Compound & Space group & Theory & Remark & Formation energy [eV/atom] \\
\hline
In7P2As5 & R3m & LDA & doubtful: it includes the strain energy of another functional's geometry & -0.2 \\
InGa2AlS6 & R3 & LDA & - & -0.8 \\